Simulation summary

one Ga atom on a freestanding ML h-BN membrane with a tetra-vacancy (B site and its three nearest-neighbour sites empty)
functional: HSE06+rVV10 on r2SCAN+rVV10 geometries
remark: the same calculation in r2SCAN+rVV10 missed its lab check; the top is a crossing of two electronic states
ΔETS for atom permeation, referenced to the gas-phase atom: 1.42 eV
energy at the through-sheet saddle point with respect to an adatom on the defect-free sheet: 1.73 eV